Compound & Symmetry & Case & Functional & Resistivity at 300 K [μΩ cm] \\
\hline
Sr₂PtCu₃ & R3̄m, #166 & keeping the Sr₂PtPd₃ lattice & r²SCAN & 65.6 \\